DFT results

| crystal | space group | theory | result |
|---|---|---|---|
| francium potassium gold fluoride Fr₂KAuF₆ | Fm-3m, cubic | r2SCAN | magnetization M 0.00 μB/atom |
| intermetallic Sr₂Cu₆Al₃ | R-3c, rhombohedral | r2SCAN | per-atom electron population of the occupied Cu(3d) states 9.8; centroid of the occupied Cu 3d PDOS (EF = 0) -3.10 eV; per-atom electron population of the occupied Al(3p) states 2.9; centroid of the occupied Al 3p PDOS (EF = 0) -2.90 eV |